Simulation summary

GaN, pair made of Si on the Ga site and Li on the Ga site, charge +1, spin 1, about C1 symmetry, nucleus: Ga with 4 N at 1.93 to 1.95 Å, 1.95 Å from the atom with the most spin
functional: HSE
remark: the isotropic part lacks core polarization
isotropic hyperfine parameter a(⁶⁹Ga): -50.1 MHz
Ga-69 dipolar hyperfine constant A_dip (A∥ = A_iso + 2A_dip): -0.66 MHz